{"formula": "hcp Ru (1 1 -2 12)[1-100] symmetric tilt boundary", "xc": "r2SCAN meta-GGA", "nearest-neighbor Ru-Ru distance (shortest) [Å]": 2.43}